Simulation summary

| formula | space group | system | theory | remark | result |
|---|---|---|---|---|---|
| orthorhombic Hf0.5Zr0.5O2 between TiN(111) electrodes with 5.6 more O per nm² | - | Ti atom (bonded to 4 N at 2.05 to 2.13 Å and 2 O at 2.14 to 2.21 Å; bonded to the added N; in the electrode's outer plane that the polarization points towards) at N on O's site (1.5 Å outside the electrode's outer plane that the polarization points towards) in a stack | LAK ΔSCF on r2SCAN geometries | atoms' shifts narrowly missed their lab check; one small model of the interface; the oxide has a head-to-head domain wall | Ti 2p binding energy shift with respect to the same atom without the defect -0.01 eV |
| MgO | - | Ti_Mg-V_Mg associate, charge 0, atom: Ti with 6 O at 1.89 to 2.12 Å, part of the defect | r2SCAN ΔSCF | such values missed their lab check, which had only other elements; less sure, as charge may have moved towards the hole | Ti 2p core-level shift with respect to Ti_Mg in the +2 charge state -0.96 eV; Ti 2p XPS shift due to final-state effects (referenced to titanium substituting for magnesium in the +2 charge state) 0.08 eV |
| amorphous HfO2 between TiN(001) electrodes | - | Ti atom (bonded to 5 N at 2.03 to 2.12 Å; 2.2 Å from the defect's centre; 2.1 Å into the electrode from the electrode's other outer plane) at an N vacancy (4.2 Å into the electrode from the electrode's outer plane) in a stack | r2SCAN ΔSCF | atoms' shifts narrowly missed their lab check; one small model of the interface; the stack has a lower, rebuilt form | Ti 2p binding energy shift with respect to the same atom without the defect -0.26 eV |
| TiN(001)/m-ZrO2(010)/TiN(001) (+5.5 O/nm²) | - | Ti atom (bonded to 3 O at 1.91 to 2.14 Å and 4 N at 2.07 to 2.58 Å; bonded to the added O; 0.4 Å outside the electrode's outer plane) at O on N's site (in the electrode's outer plane) in a stack | r2SCAN ΔSCF | atoms' shifts narrowly missed their lab check; one small model of the interface | Ti 2p binding energy shift with respect to the same atom without the defect 0.04 eV |
| rutile TiO2 | P42/mnm | vacancy of O next to interstitial H, charge +1, atom: Ti with 5 O at 1.87 to 1.94 Å and 1 H at 2.11 Å, 2.1 Å from the defect | r2SCAN ΔSCF | such values missed their lab check, which had only other elements; the H fills the vacancy | E_B(Ti 2p) − E_B(Ti 2p, perfect crystal) -0.21 eV; initial-state component of the titanium 2p XPS chemical shift, referenced to the defect-free host -0.20 eV; final-state relaxation contribution to the Ti 2p BE shift from the perfect-lattice value -0.01 eV |
| ordered Hf0.5Zr0.5O2 | Pc | N_O-Ti_Hf associate, polar orthorhombic phase, Hf and Zr in alternate (001) planes, charge +1, on the O site with 2 Hf at 2.04 to 2.14 Å and 1 Zr at 2.17 Å, atom: Ti with 6 O at 1.92 to 2.18 Å and 1 N at 2.09 Å, part of the defect | PBEsol ΔSCF on r2SCAN geometries | such values missed their lab check, which had only other elements | Ti 2p core-level shift with respect to Ti_Hf in the 0 charge state -0.25 eV |
| monoclinic Ga2O3 | - | C_O-Ti_Ga associate, charge -1, on the O site with 4 Ga at 1.87 to 2.07 Å and the Ga site with 6 O at 1.94 to 2.07 Å, atom: Ti with 5 O at 1.91 to 2.22 Å and 1 C at 1.93 Å, part of the defect | r2SCAN ΔSCF | such values missed their lab check, which had only other elements; less sure, as charge may have moved towards the hole | Ti 2p core-level shift with respect to Ti_Ga in the +1 charge state -2.52 eV; Ti 2p XPS shift due to final-state effects (referenced to titanium substituting for gallium in the +1 charge state) -0.19 eV |
| 4H-SiC | P63mc | Ti_i, 4H polytype, charge +4, atom: Ti with 6 C at 1.97 to 2.44 Å and 6 Si at 2.33 to 2.48 Å, part of the defect | r2SCAN ΔSCF | such values missed their lab check, which had only other elements; less sure, as charge may have moved towards the hole | Ti 2p core-level shift with respect to Ti_Si in the 0 charge state 1.77 eV; Ti 2p XPS shift due to final-state effects (referenced to titanium substituting for silicon in the 0 charge state) -0.32 eV |
| TiN(001)/a-Ta2O5/TiN(001) stack with 5.2 extra O atoms per nm² | - | Ti atom (bonded to 1 O at 1.81 Å and 5 N at 2.04 to 2.23 Å; bonded to the added O; in the electrode's outer plane) at interstitial O (1.8 Å into the amorphous Ta2O5 from the electrode's outer plane) in a stack | LAK ΔSCF on r2SCAN geometries | atoms' shifts narrowly missed their lab check; one small model of the interface; includes a wider rearrangement of the stack; atoms move off their sites | Ti 2p binding energy shift with respect to the same atom without the defect 0.53 eV |
| wurtzite AlN | P63mc | Ga on Al's site next to Ti on Al's site, charge +1, atom: Ti with 4 N at 1.92 Å, part of the defect | r2SCAN ΔSCF | such values missed their lab check, which had only other elements | Ti 2p core-level shift with respect to Ti_Al in the +1 charge state -0.05 eV; initial-state component of the Ti 2p XPS chemical shift, referenced to titanium substituting for aluminum in the +1 charge state -0.03 eV; Ti 2p XPS shift due to final-state effects (referenced to titanium substituting for aluminum in the +1 charge state) -0.02 eV |
| monoclinic ZrO2 | P21/c | La_Zr-Ti_Zr associate, charge -1, atom: Ti with 6 O at 1.81 to 2.16 Å, part of the defect | HSE06 ΔSCF on r2SCAN geometries | such values missed their lab check, which had only other elements | Ti 2p core-level shift with respect to Ti_Zr in the 0 charge state -0.30 eV |